Q: What does r2SCAN+rVV10//rev-vdW-DF2 give for RhO(CH2CHCHCH2)* dissociation to Rh(CH2CHCHCH2)* + O* at the (211) surface of rhodium (remark: this method puts whole depositions too far uphill; the slab's lower magnetic state isn't used)?
A: The ΔE_rxn (species adsorbed separately) is -0.10 eV.

Q: What does optB88-vdW//rev-vdW-DF2 give for the reaction CH3C(C)O* → CH3CO* + C* on Ru(0001) (remark: not checked against measurements)?
A: The ΔE_rxn (species adsorbed separately) is -0.10 eV.

Q: What does rev-vdW-DF2//r2SCAN+rVV10 give for the reaction tBuCOOH → O2CtBu* + H* (by O-H scission; tBuCOOH = pivalic acid) on amorphous HfO2 with 6.7 OH per 100 Å² of surface (1.19 nm² supercell) (remark: not checked against measurements; one patch of a glass that a learned potential made; other bonds change too)?
A: The final-state energy with products adsorbed, relative to reactants at infinite separation is -1.49 eV.

Task: estimate the optB88-vdW//rev-vdW-DF2 result for the reaction MoCp2* + O* → Mo(Cp)* + cyclo[CH(O)CHCHCHCH]* on Mo(110) (remark: this method puts whole depositions too far uphill).
Answer: ΔE_rxn (species adsorbed separately) 1.59 eV

Task: estimate the r2SCAN+rVV10//rev-vdW-DF2 result for the dissociation of adsorbed CHCHC to adsorbed CHC and CH on Si-terminated TiSi(210) (lattice constants b < c < a) (remark: not checked against measurements).
Answer: ΔE_rxn (species adsorbed separately) 0.58 eV

Q: What does ωB97M-V//r2SCAN+rVV10 give for the reaction HfCl4 → HfCl3* + Cl* at a full inhibitor layer of aniline (bound by aniline → C6H6N* + H*; 1.4 per nm²) on dried amorphous SiO2, with strained, exposed Si and 1.4 free OH per nm² (1.45 nm² cell) (remark: not checked against measurements; one patch of a glass that a learned potential made; the slab has a lower form)?
A: The final-state energy with products adsorbed, relative to reactants at infinite separation is -0.64 eV.

Q: What does optB88-vdW//rev-vdW-DF2 give for the decomposition of the HCl adsorbate to Cl and H adatoms on aluminum-terminated theta-CuAl2(001) (remark: not checked against measurements)?
A: The ΔE_rxn (species adsorbed separately) is -1.62 eV.

Task: estimate the RPBE//rev-vdW-DF2 result for the dissociation of CNH* into CN* and H* on Si-terminated hexagonal MoSi2(10-11) (remark: not checked against measurements; the surface itself rearranges).
Answer: ΔE_rxn (species adsorbed separately) -0.20 eV

Q: What does RPBE//rev-vdW-DF2 give for NH2* dissociation to NH* + H* at the (111) surface of iridium (remark: not checked against measurements)?
A: The ΔE_rxn (species adsorbed separately) is -0.15 eV.

Task: estimate the r2SCAN+rVV10//rev-vdW-DF2 result for the decomposition of adsorbed Ta(NH)I to adsorbed TaNI and adsorbed H on the nitrogen-terminated (10-11) face of ε-TaN (remark: this method puts whole depositions too far uphill).
Answer: ΔE_rxn (species adsorbed separately) -0.68 eV

Task: estimate the r2SCAN+rVV10//rev-vdW-DF2 result for the reaction chain-C6* → CCCCC* + C* on Si-terminated PtSi(011) (axes b < a < c) (chain-C6: a chain of bare carbon atoms) (remark: not checked against measurements).
Answer: ΔE_rxn (species adsorbed separately) 1.51 eV

Q: What does optB88-vdW//rev-vdW-DF2 give for the step in which adsorbed AlH(CH3)2Cl and adsorbed RhCl2 react to give adsorbed Al(CH3)2Cl and adsorbed RhHCl2 on Al/Rh-terminated RhAl(110) (remark: this method puts whole depositions too far uphill; a bond is so stretched that an adsorbate may be little more than its pieces)?
A: The ΔE_rxn (species adsorbed separately) is 0.28 eV.